{"compound": "cation-codoped polar orthorhombic ZrO₂ containing La (6.25% of cation sites) and Ta (6.25% of cation sites)", "system": "biaxially strained (+2%) (001) film, single Zr₂₈La₂Ta₂O₆₄ SQS, coherent polarization reversal, O-crossing path through Pbcm (cation planes traversed)", "method": "r²SCAN", "remark": "not checked against measurements", "polarisation switching barrier [meV per formula unit]": 157.9, "ΔE(reversed − initial), same dopant site occupancy [meV per formula unit]": -1.3, "half of the polarisation reversal 2P_s along the c-axis [μC cm⁻²]": 76.4}
{"compound": "Er-doped polar orthorhombic Hf₀.₅Zr₀.₅O₂ (Pca2₁) with Er on 6.25% of cation sites and charge-compensating vacancies on 1.56% of O sites", "system": "(001) thin film, in-plane biaxial strain +2%, one Hf₁₅Zr₁₅Er₂O₆₃ quasirandom supercell, homogeneous ferroelectric switching with the path passing through the tetragonal polymorph", "method": "r²SCAN+rVV10", "remark": "not checked against measurements; the path passes a structure below both polar states; the tetragonal structure is no minimum here, so the path may pass by others", "polarisation switching barrier [meV per formula unit]": 44.5}
{"compound": "Co-doped wurtzite ZnO with Co on 16.7% of cation sites", "system": "0 GPa, one Zn₄₀Co₈O₄₈ quasirandom supercell, lowest of the unconstrained ferroelectric switching paths found, 48 formula units", "method": "HSE06 on r²SCAN+rVV10 geometries", "remark": "not checked against measurements; a structure has almost no gap, so the k-mesh may be too coarse", "polarisation switching barrier [meV per formula unit]": 56.3}
{"compound": "wz-AlN:Mg,Si with 8.33% Mg and 8.33% Si as percentages of all cation sites", "system": "(0001) film under +1% biaxial strain, one quasirandom Al₄₀Mg₄Si₄N₄₈ supercell, lowest of the unconstrained polarization-reversal paths found, 48 f.u. reversed", "method": "r²SCAN", "remark": "not checked against measurements", "polarisation switching barrier [meV per formula unit]": 80.0}